Simulation summary

According to r²SCAN+rVV10, a surface Al atom (bonded to 5 O, and to N of the adsorbate; 0.9 Å below the adsorbate-free surface's top heavy atom) beside reacted SiMe3(NMe2) (split into C4H12NSi (on Al and O) and CH3 (on Al)) on bare a-Al₂O₃ (adsorbate coverage of 0.90 per nm²) (remark: one small patch, and a learned potential made the glass; other products may be lower) has a shortest bond length Al-O of 1.79 Å, a longest bond length Al-O of 2.05 Å and a bond length Al-N (to the adsorbate) of 2.20 Å.